DFT results

The Zr_Nb defect (site 1 of 2) in C7Hf4Nb2Ti (space group Imm2) (on 1 of 4 sublattice sites) was studied in r2SCAN, where its density of states within about 0.4 eV of the Fermi level equals 0.205 states/eV per atom.
Cu8Pt3 (space group C2/m) was studied in r2SCAN+SOC, where its density of states within about 0.4 eV of the Fermi level equals 0.372 states/eV per atom.
Sc substituting for Mg in Rb2NaMgF6 (space group Fm-3m) (1 in 4) was studied in r2SCAN, where its density of states within about 0.4 eV of the Fermi level equals 1.267 states/eV per atom.
ScPd2Ni (space group P4/mmm) was studied in PBEsol, where its density of states within about 0.4 eV of the Fermi level equals 0.898 states/eV per atom, its spin polarisation near the Fermi level equals -17.69 % and its largest spin moment on one atom equals 0.243 μB.
Within LDA, CGe3Si4 (space group P3m1) is found to have a density of states within about 0.4 eV of the Fermi level of 0.115 states/eV per atom.
Within r2SCAN, the Ag_Mg defect (10-fold site) in Al3BaMg9 (space group C2/m) (on 1 of 36 sublattice sites) (remark: doubtful) is found to have a density of states within about 0.4 eV of the Fermi level of 0.386 states/eV per atom.
B3CHf4 (space group Pm-3m) was studied in PBEsol, where its density of states within about 0.4 eV of the Fermi level equals 0.442 states/eV per atom.
The Ni_Zn defect (site 3 of 5) in Ca2InZn7 (space group P-4m2) (x_Ni = 14.3%) was studied in LDA, where its density of states within about 0.4 eV of the Fermi level equals 0.511 states/eV per atom.
A neutral B interstitial in BaGe6 (space group P21/m) (28-atom cell) was studied in rev-vdW-DF2 (remark: doubtful: the average over energy may be far from the value at the Fermi level itself, and can even change the other way), where its density of states within about 0.4 eV of the Fermi level equals 0.342 states/eV per atom.
The neutral V_Ru defect in Nb5Ru (space group P4/mmm) (periodic cell with 24 atoms) was studied in SCAN, where its density of states within about 0.4 eV of the Fermi level equals 0.955 states/eV per atom.
The Ni_Rh defect (4-fold site) in AlB2Mg2Rh5 (space group P4/mbm) (x_Ni = 5%) was studied in PBEsol, where its density of states within about 0.4 eV of the Fermi level equals 0.279 states/eV per atom.
Within r2SCAN, the Zr_Hf defect (site 3 of 3) in ordered Hf1.5Ti1.5CN2 (space group P3m1) (on 1 of 12 sublattice sites) is found to have a density of states within about 0.4 eV of the Fermi level of 0.313 states/eV per atom.
Within PBEsol, the Zn_Cu defect (site 1 of 3) in Cu5In (space group Cmmm) (on 1 of 30 sublattice sites) is found to have a density of states within about 0.4 eV of the Fermi level of 0.309 states/eV per atom.
Within r2SCAN, the Co_Fe defect in Fe4WZn (space group F-43m) (on 1 of 16 sublattice sites) is found to have a density of states within about 0.4 eV of the Fermi level of 0.603 states/eV per atom, a spin polarisation near the Fermi level of 13.83 %, a net spin moment of the cell of 31.44 μB and a largest spin moment on one atom of 2.474 μB.
5H-AlCaSi was studied in HSE06, where its density of states within about 0.4 eV of the Fermi level equals 0.264 states/eV per atom.
Within r2SCAN, the neutral V_Ge defect in ordered CaIrGe0.5Si0.5 (space group P4mm) (periodic cell with 24 atoms) is found to have a density of states within about 0.4 eV of the Fermi level of 0.468 states/eV per atom.